At the PBEsol level, Al-site Ta at the symmetric tilt grain boundary with (112) boundary plane and [1-10] tilt axis in θ-CuAl2 (one solute atom per 0.83 nm²) (remark: not checked against measurements) shows a solute segregation energy to the energetically preferred site from a substitutional site in bulk CuAl2 (negative if bound) of -0.51 eV. According to RPBE+D4, substitutional Zn on the Cu site at the coincidence-site-lattice interface between Al-terminated θ-CuAl2(001) and bilayer graphene (one solute atom per 1.08 nm², matched at 3:20 surface cells, rotated by 15°, graphene strained by 3.5% and -0.4%) (remark: not checked against measurements; an idealized interface, with no sites tried inside the graphene; its dispersion energy is unsure; its electronic state is unsure) has a solute segregation energy to the energetically preferred site from a substitutional site in bulk CuAl2 (negative if bound) of -0.14 eV.